Q: What does DFT (r2SCAN) give for ZrS2 [Pnma] (remark: doubtful)?
A: The hole mass (harmonic mean over directions) is 0.646 m_e.

Task: estimate the optB88-vdW result for ordered Hf0.5Ti0.5NBr0.5Cl0.5 [Pm] (remark: doubtful).
Answer: hole mass (harmonic mean over directions) 0.515 m_e

Q: What does GLLB-SC give for SnGeSiN4 [P21/m]?
A: The hole mass (harmonic mean over directions) is 1.891 m_e.

Q: What does DFT-PBEsol give for ordered Cs0.25Rb0.75O [C2]?
A: The hole mass (harmonic mean over directions) is 2.136 m_e, the shear modulus (Hill average) is 9.22 GPa, the Young's modulus (Hill average) is 24.93 GPa, the highest zone-centre vibration of the computed cell is 838.0 cm⁻¹, the energy of mixing from CsO and RbO in the Immm structure is 4.315 meV/atom and the Poisson's ratio (Hill average) is 0.352.

Q: What does rev-vdW-DF2 give for ordered Mg0.25Zn0.75I2 [P-3m1]?
A: The hole mass (harmonic mean over directions) is 0.628 m_e, the shear modulus (Hill average) is 9.78 GPa, the Young's modulus (Hill average) is 25.21 GPa, the elastic constant C11 is 50.40 GPa, the elastic constant C12 is 20.84 GPa and the elastic constant C13 is 7.31 GPa.

Task: estimate the DFT (LDA) result for a sheet of 2H-WSSe [P63mc] (2 layers).
Answer: hole mass (harmonic mean over directions) 1.127 m_e

Task: estimate the PBEsol+D3(BJ) result for Al3In3AsP5 [Cm].
Answer: hole mass (harmonic mean over directions) 0.278 m_e

Task: estimate the PBEsol+D3 result for AgKSb2S4 [C2].
Answer: hole mass (harmonic mean over directions) 0.351 m_e

Q: What does DFT-PBEsol give for LaLuTaAsO8 [Cm] (remark: doubtful)?
A: The hole mass (harmonic mean over directions) is 3.528 m_e.

Q: What does optB88-vdW give for a two-dimensional (2D) nanosheet of ordered Sn0.5Ge0.5Se0.75Te0.25 [Pm] (2-layer-thick film)?
A: The hole mass (harmonic mean over directions) is 0.177 m_e.

Task: estimate the PBEsol+D3(BJ) result for a sheet of 2H-SnS2 [P-3m1] (2 layers).
Answer: hole mass (harmonic mean over directions) 1.426 m_e

Q: What does DFT-PBE give for TiHfN2O [Cc] (remark: doubtful)?
A: The hole mass (harmonic mean over directions) is 1.687 m_e.

Task: estimate the PBE+D3 result for In2Al2SiO8 [C2/m].
Answer: hole mass (harmonic mean over directions) 2.470 m_e

Task: estimate the LAK result for a two-dimensional (2D) nanosheet of SnSSe [P3m1] (2-layer-thick film).
Answer: hole mass (harmonic mean over directions) 0.471 m_e

Task: estimate the DFT-PBEsol result for Na4SiGeO6 [Cm].
Answer: hole mass (harmonic mean over directions) 3.683 m_e, shear modulus (Hill average) 31.21 GPa, Young's modulus (Hill average) 79.93 GPa, highest zone-centre vibration of the computed cell 987.8 cm⁻¹, energy of mixing from Na2SiO3 and Na2GeO3 in the Cmc21 structure 2.96 meV/atom and Poisson's ratio (Hill average) 0.281

Q: What does DFT (r2SCAN) give for ordered Sn0.5Si0.5O2 [C2] (remark: doubtful)?
A: The hole mass (harmonic mean over directions) is 1.874 m_e.

Task: estimate the DFT (LDA) result for As2SSeBr2 [P21/m] (remark: doubtful).
Answer: hole mass (harmonic mean over directions) 1.971 m_e

Task: estimate the PBE+D3(BJ) result for CdI2-type HfSe2 (remark: doubtful: the gap is so narrow that the bands may be inverted).
Answer: hole mass (harmonic mean over directions) 0.271 m_e

Q: What does RPBE give for SnBi2K2S6 [P-31m] (remark: doubtful)?
A: The hole mass (harmonic mean over directions) is 0.736 m_e.

Q: What does GLLB-SC give for ordered W0.75Mo0.25S1.25Te0.5Se0.25 [Pm]?
A: The hole mass (harmonic mean over directions) is 1.003 m_e.

Q: What does DFT-PBEsol give for ZnCdIn4O8 [F-43m] (remark: doubtful)?
A: The hole mass (harmonic mean over directions) is 2.761 m_e.

Task: estimate the DFT (LDA) result for ordered PbHf0.5Zr0.5S3 [Pmc21].
Answer: hole mass (harmonic mean over directions) 0.572 m_e and energy of mixing from PbZrS3 and PbHfS3 in the Pnma structure 0.147 meV/atom

Task: estimate the DFT-PBE result for Al3GaSc2N6 [Cm].
Answer: hole mass (harmonic mean over directions) 4.157 m_e

Q: What does GLLB-SC give for Mg3CdH5F3 [Amm2]?
A: The hole mass (harmonic mean over directions) is 1.206 m_e.

Q: What does DFT-PBEsol give for In2Sc3N5 [C2/m]?
A: The hole mass (harmonic mean over directions) is 0.500 m_e.

Task: estimate the DFT-PBEsol result for Hg4AuAg3Te4I4 [Pm] (remark: doubtful).
Answer: hole mass (harmonic mean over directions) 0.341 m_e

Task: estimate the PBE+D3(BJ) result for ordered Na0.5Li0.5NbBr6 [Pc].
Answer: hole mass (harmonic mean over directions) 1.911 m_e, shear modulus (Hill average) 7.43 GPa, Young's modulus (Hill average) 18.65 GPa and Poisson's ratio (Hill average) 0.256

Q: What does GLLB-SC give for SnGeSb4Te8 [C2/m]?
A: The hole mass (harmonic mean over directions) is 0.050 m_e.

Q: What does DFT-PBE give for ordered Cd0.5Zn0.5Sn0.5Ge0.5O3 [R3]?
A: The hole mass (harmonic mean over directions) is 3.034 m_e, the shear modulus (Hill average) is 35.58 GPa, the Young's modulus (Hill average) is 80.20 GPa, the elastic constant C11 is 210.4 GPa, the elastic constant C12 is 68.90 GPa and the elastic constant C13 is -20.65 GPa.

Q: What does r2SCAN+D3(BJ) give for Ga4Al2Se3S3 [Cm]?
A: The hole mass (harmonic mean over directions) is 0.482 m_e.

Q: What does DFT-PBE give for PbCs2GeI4Br2 [I4/mmm]?
A: The hole mass (harmonic mean over directions) is 0.051 m_e.

Q: What does rev-vdW-DF2 give for a two-dimensional (2D) nanosheet of MoSeTe [Cm] (2-layer-thick film)?
A: The hole mass (harmonic mean over directions) is 0.830 m_e.